First-principles data

crystal, case, theory, remark, result
SiCl4* → SiCl3* + Cl* on the Ni/Si-terminated NiSi(010) surface (lattice parameters b < a < c), -, r2SCAN+rVV10//rev-vdW-DF2, not checked against measurements, reaction energy for separately adsorbed reactants and products -1.45 eV
reaction Mo((CH3)3CN)(NH2)* → Mo((CH3)3CN)* + NH2* on Mo/N-terminated β-Mo2N(001), -, optB88-vdW//rev-vdW-DF2, this method puts whole depositions too far uphill; the program warned about an electronic state, reaction energy for separately adsorbed reactants and products 1.13 eV
reaction IrCl(CO)3* + Si* → Ir(CO)3* + SiCl* on the Ir(111) surface, -, optB88-vdW//rev-vdW-DF2, this method puts whole depositions too far uphill, reaction energy for separately adsorbed reactants and products -0.72 eV
bare W(110), "reaction C4H7O* + H2O → butanal + OH* at a full inhibitor layer of butanal (bound by butanal → C4H7O* + ½ H2; 4.0 per nm²), 1.48 nm² cell", optB88-vdW//r2SCAN+rVV10, r2SCAN+rVV10 missed its lab check on layers' densities and losses; other bonds change too, "overall reaction energy, separated reactants to separated products 0.92 eV; product desorption energy 1.27 eV"